DFT results

[SCAN+rVV10] chalcopyrite CdSnSb2(110) surface, 18.4 Å slab: VBM depth below vacuum = 4.65 eV
[v2-sregTM] ZrCoPt2 (I4/mmm, No. 139): total magnetic moment per atom = 0.41 Bohr magnetons per atom
[HSE] BaInAs(001) surface (Pnma, No. 62), 9.5 Å slab (remark: doubtful): WF = 3.38 eV
[HSE] HfZrSSe3, neutral vacancy on the Zr sublattice (V_Zr) in a sheet, supercell size: 48 atoms: calculated widest DOS gap near the Fermi level EF = 1.625 eV, calculated occupied-unoccupied gap = 1.625 eV
[r²SCAN] Ba2RuAlO6 (R-3m, No. 166), neutral vacancy on the Al sublattice (V_Al) (site 2 of 2), supercell size: 40 atoms (remark: not the ground state): total magnetization of the cell = 9 μ_B, largest local spin magnetic moment μ_spin = 1.646 μ_B
[PBE0] BaMnGa3 (P4/mmm, No. 123), Al substituting for Ga (Al_Ga), 1 of 18 replaced (remark: doubtful): calculated widest DOS gap near the Fermi level EF = 0.337 eV, calculated occupied-unoccupied gap = 0.337 eV
[r²SCAN] HfTi2C2N (P3m1), (11-20) surface, 4.7 Å film: mean distance to the closest neighbouring atom = 2.117 Å, z_max − z_min of the slab's atomic positions = 3.213 Å, minimum interatomic distance = 2.062 Å
[r2SCAN+rVV10+SOC] MoSeTe (Imm2, No. 44), two-dimensional structure, number of layers: 1: electron affinity = 3.98 eV
[GGA-PBEsol] TbCuSb2 (P4/nmm), (100) surface, 8.6 Å film: mean distance to the closest neighbouring atom = 2.749 Å, z_max − z_min of the slab's atomic positions = 6.850 Å, minimum interatomic distance = 2.516 Å
[GGA-PBEsol] Ba2GaAl (R3m, No. 160): N(E) within ~0.4 eV of EF = 0.946 states/eV per atom
[r²SCAN] Hg2Al5In3Sb8Te2 (Pm): hole eff. mass (directional harmonic avg.) = 0.134 m_0, ΔH_mix relative to HgIn4Sb4Te (R3m) and HgAl4Sb4Te (R3m) = 5.418 meV per atom
[rVV10] TaW3S3Se5 (Cm), neutral Ta-on-W antisite (next to 1 S and 5 Se), 24-atom cell, from the pure elements: formation energy E_f = -0.66 eV
[r²SCAN] Ti3NTe (Cmcm): unit-cell edge length a = 3.367 Å, b lattice parameter = 11.12 Å, c-axis lattice parameter = 8.027 Å
[r²SCAN] Pb5SSe3Te (Cm, No. 8), neutral vacancy on the Pb sublattice (V_Pb) (next to 2 S, 3 Se and 1 Te), supercell size: 30 atoms: mean outward displacement of first-shell atoms from the defect site = 0.111 Å, largest displacement magnitude among host-lattice atoms = 0.355 Å
[SOGGA11] TaNbCo2P2 (Pmn21): volume per atom = 13.2 Å3/atom
[r²SCAN] Fr2MgF4(100) surface (I4/mmm, No. 139), 6.3 Å slab: surface energy σ = 0.38 J/m²